Relaxed structures from a DFT study of SiMe4 adsorbed on bare GaAs(110)

They can include metastable forms and reference structures, such as a clean host or a free molecule. Learned potentials proposed many of the starting structures, and made any amorphous part.

A slab (As30C4Ga30H12Si), relaxed in r2SCAN+rVV10 with the first 24 atoms held:
77
Lattice="11.9803 0 0 0 11.2952 0 0 0 29" pbc="T T F"
As 1.997 1.584 5
As 5.99 1.583 5.001
As 9.984 1.584 5
As 1.997 7.231 5
As 5.99 7.231 5
As 9.984 7.231 5
Ga 0 0.397 5.671
Ga 3.993 0.396 5.671
Ga 7.987 0.396 5.671
Ga 0 6.044 5.671
Ga 3.993 6.044 5.671
Ga 7.987 6.044 5.671
Ga 1.996 2.787 7.159
Ga 5.99 2.787 7.159
Ga 9.984 2.787 7.159
As 0 4.211 7.239
As 3.993 4.21 7.239
As 7.987 4.21 7.239
Ga 1.997 8.434 7.158
Ga 5.99 8.434 7.159
Ga 9.984 8.434 7.158
As 0 9.858 7.238
As 3.994 9.858 7.238
As 7.987 9.858 7.238
Ga 3.988 0.002 9.228
Ga 7.992 0.002 9.227
As 1.994 1.437 9.234
As 5.99 1.431 9.228
As 9.986 1.437 9.233
Ga 0 5.641 9.235
Ga 3.992 5.641 9.238
Ga 7.987 5.641 9.238
As 1.995 7.075 9.231
As 5.99 7.075 9.225
As 9.985 7.074 9.231
Ga -0.001 11.294 9.233
As 0 4.21 11.235
As 3.995 4.214 11.239
As 7.984 4.213 11.239
As 7.994 9.85 11.207
As -0.001 9.855 11.224
As 3.987 9.851 11.209
Ga 1.999 2.79 11.31
Ga 5.99 2.786 11.296
Ga 9.981 2.789 11.309
Ga 1.992 8.428 11.303
Ga 5.99 8.441 11.283
Ga 9.988 8.425 11.303
Ga 0 0.394 12.791
Ga 3.982 0.381 12.777
Ga 7.997 0.379 12.775
Ga -0.001 6.045 12.804
Ga 3.994 6.035 12.832
Ga 7.98 6.035 12.83
As 5.99 1.548 13.434
As 5.988 7.268 13.432
As 1.998 1.577 13.466
As 9.981 1.576 13.466
As 1.993 7.238 13.467
As 9.984 7.235 13.468
H 4.538 4.037 14.684
H 7.441 4.023 14.717
H 4.317 5.614 15.509
H 7.65 5.603 15.537
C 4.44 4.537 15.655
C 7.516 4.527 15.688
H 3.528 4.161 16.124
H 8.416 4.15 16.179
H 5.958 1.734 16.495
Si 5.967 4.21 16.709
C 5.95 2.445 17.323
H 5.961 6.425 17.831
H 6.822 2.24 17.948
H 5.057 2.251 17.923
C 5.951 5.385 18.165
H 5.058 5.242 18.778
H 6.821 5.234 18.807

A slab (As30C4Ga30H12Si), relaxed in r2SCAN+rVV10 with the first 24 atoms held:
77
Lattice="11.9803 0 0 0 11.2952 0 0 0 29" pbc="T T F"
As 1.997 1.584 5
As 5.99 1.583 5.001
As 9.984 1.584 5
As 1.997 7.231 5
As 5.99 7.231 5
As 9.984 7.231 5
Ga 0 0.397 5.671
Ga 3.993 0.396 5.671
Ga 7.987 0.396 5.671
Ga 0 6.044 5.671
Ga 3.993 6.044 5.671
Ga 7.987 6.044 5.671
Ga 1.996 2.787 7.159
Ga 5.99 2.787 7.159
Ga 9.984 2.787 7.159
As 0 4.211 7.239
As 3.993 4.21 7.239
As 7.987 4.21 7.239
Ga 1.997 8.434 7.158
Ga 5.99 8.434 7.159
Ga 9.984 8.434 7.158
As 0 9.858 7.238
As 3.994 9.858 7.238
As 7.987 9.858 7.238
Ga 3.998 0.003 9.228
Ga 11.975 0.002 9.228
As 1.996 1.431 9.228
As 5.992 1.437 9.234
As 9.981 1.437 9.233
Ga -0.001 5.642 9.238
Ga 3.993 5.642 9.238
Ga 7.987 5.64 9.235
As 1.996 7.075 9.225
As 5.991 7.075 9.231
As 9.982 7.075 9.231
Ga 7.986 11.294 9.233
As 0.002 4.214 11.238
As 3.991 4.214 11.239
As 7.987 4.211 11.236
As 4 9.851 11.208
As 7.986 9.856 11.224
As 11.973 9.85 11.209
Ga 1.997 2.787 11.296
Ga 5.987 2.79 11.309
Ga 9.986 2.79 11.309
Ga 1.997 8.442 11.283
Ga 5.994 8.427 11.303
Ga 9.978 8.427 11.303
Ga 4.004 0.381 12.776
Ga 7.986 0.394 12.792
Ga 11.968 0.381 12.776
Ga 0.002 6.035 12.832
Ga 3.988 6.037 12.829
Ga 7.986 6.046 12.804
As 1.996 1.55 13.433
As 1.996 7.269 13.431
As 5.987 1.578 13.467
As 9.985 1.577 13.466
As 5.991 7.237 13.468
As 9.98 7.238 13.467
H 0.546 4.046 14.679
H 3.444 4.023 14.724
H 0.312 5.616 15.512
H 3.638 5.611 15.533
C 0.441 4.539 15.652
C 3.514 4.535 15.691
H 11.508 4.154 16.114
H 4.416 4.169 16.188
H 1.96 1.739 16.487
Si 1.965 4.213 16.709
C 1.955 2.446 17.319
H 1.953 6.426 17.835
H 1.066 2.246 17.923
H 2.831 2.242 17.939
C 1.946 5.384 18.167
H 1.056 5.238 18.783
H 2.819 5.234 18.808

A slab (As30C4Ga30H12Si), relaxed in r2SCAN+rVV10 with the first 24 atoms held:
77
Lattice="11.9803 0 0 0 11.2952 0 0 0 29" pbc="T T F"
As 1.997 1.584 5
As 5.99 1.583 5.001
As 9.984 1.584 5
As 1.997 7.231 5
As 5.99 7.231 5
As 9.984 7.231 5
Ga 0 0.397 5.671
Ga 3.993 0.396 5.671
Ga 7.987 0.396 5.671
Ga 0 6.044 5.671
Ga 3.993 6.044 5.671
Ga 7.987 6.044 5.671
Ga 1.996 2.787 7.159
Ga 5.99 2.787 7.159
Ga 9.984 2.787 7.159
As 0 4.211 7.239
As 3.993 4.21 7.239
As 7.987 4.21 7.239
Ga 1.997 8.434 7.158
Ga 5.99 8.434 7.159
Ga 9.984 8.434 7.158
As 0 9.858 7.238
As 3.994 9.858 7.238
As 7.987 9.858 7.238
Ga 3.998 0.003 9.227
Ga 7.986 -0.001 9.233
Ga 11.975 0.002 9.228
As 1.996 1.431 9.228
As 5.992 1.438 9.234
As 9.981 1.437 9.234
Ga -0.001 5.642 9.238
Ga 3.993 5.641 9.238
Ga 7.987 5.64 9.235
As 1.996 7.075 9.225
As 5.991 7.075 9.232
As 9.982 7.075 9.231
As 0.001 4.215 11.238
As 3.99 4.214 11.239
As 7.986 4.211 11.236
As 3.999 9.851 11.208
As 7.986 9.856 11.224
As 11.972 9.851 11.209
Ga 1.996 2.787 11.296
Ga 5.987 2.79 11.309
Ga 9.986 2.79 11.309
Ga 1.996 8.443 11.282
Ga 5.993 8.427 11.303
Ga 9.978 8.428 11.302
Ga 4.004 0.381 12.776
Ga 7.986 0.395 12.791
Ga 11.968 0.381 12.776
Ga 0.002 6.035 12.832
Ga 3.987 6.038 12.828
Ga 7.985 6.047 12.804
As 1.996 1.55 13.434
As 1.995 7.27 13.43
As 5.987 1.578 13.466
As 9.985 1.578 13.466
As 5.99 7.238 13.468
As 9.979 7.239 13.466
H 0.529 4.037 14.665
H 3.43 4.029 14.732
H 0.288 5.614 15.488
H 3.619 5.617 15.541
C 0.416 4.537 15.634
C 3.492 4.542 15.699
H 11.481 4.154 16.093
H 4.388 4.175 16.205
H 1.938 1.747 16.495
Si 1.933 4.221 16.705
C 1.921 2.458 17.323
H 1.901 6.441 17.815
H 1.026 2.258 17.917
H 2.791 2.258 17.954
C 1.895 5.402 18.155
H 0.999 5.256 18.762
H 2.761 5.261 18.806

A slab (As30C4Ga30H12Si), relaxed in r2SCAN+rVV10 with the first 24 atoms held:
77
Lattice="11.9803 0 0 0 11.2952 0 0 0 29" pbc="T T F"
As 1.997 1.584 5
As 5.99 1.583 5.001
As 9.984 1.584 5
As 1.997 7.231 5
As 5.99 7.231 5
As 9.984 7.231 5
Ga 0 0.397 5.671
Ga 3.993 0.396 5.671
Ga 7.987 0.396 5.671
Ga 0 6.044 5.671
Ga 3.993 6.044 5.671
Ga 7.987 6.044 5.671
Ga 1.996 2.787 7.159
Ga 5.99 2.787 7.159
Ga 9.984 2.787 7.159
As 0 4.211 7.239
As 3.993 4.21 7.239
As 7.987 4.21 7.239
Ga 1.997 8.434 7.158
Ga 5.99 8.434 7.159
Ga 9.984 8.434 7.158
As 0 9.858 7.238
As 3.994 9.858 7.238
As 7.987 9.858 7.238
Ga 0.001 -0.001 9.233
Ga 3.989 0.003 9.227
Ga 7.993 0.003 9.227
As 1.995 1.438 9.233
As 5.991 1.431 9.228
As 9.987 1.437 9.234
Ga 0.001 5.641 9.235
Ga 3.993 5.642 9.238
Ga 7.988 5.642 9.238
As 1.996 7.075 9.231
As 5.991 7.075 9.225
As 9.986 7.075 9.231
As 0.001 4.212 11.236
As 3.997 4.215 11.239
As 7.986 4.215 11.238
As 0.001 9.857 11.224
As 3.988 9.853 11.209
As 7.995 9.852 11.209
Ga 2 2.791 11.309
Ga 5.991 2.787 11.297
Ga 9.982 2.791 11.309
Ga 1.994 8.428 11.303
Ga 5.991 8.443 11.281
Ga 9.989 8.428 11.302
Ga 0.001 0.395 12.792
Ga 3.983 0.383 12.777
Ga 7.999 0.382 12.777
Ga 0.002 6.047 12.804
Ga 3.999 6.038 12.828
Ga 7.985 6.036 12.832
As 5.991 1.551 13.436
As 5.992 7.271 13.43
As 2 1.579 13.467
As 9.982 1.578 13.466
As 1.996 7.238 13.468
As 9.988 7.239 13.466
H 4.561 4.031 14.742
H 7.463 4.056 14.68
H 4.362 5.62 15.544
H 7.692 5.639 15.494
C 7.571 4.563 15.647
C 4.496 4.547 15.707
H 8.489 4.189 16.108
H 3.601 4.176 16.214
H 6.074 1.766 16.51
Si 6.054 4.24 16.716
C 6.081 2.478 17.337
H 6.068 6.463 17.821
H 6.975 2.288 17.936
H 5.211 2.271 17.965
C 6.077 5.426 18.163
H 5.206 5.282 18.807
H 6.969 5.286 18.778
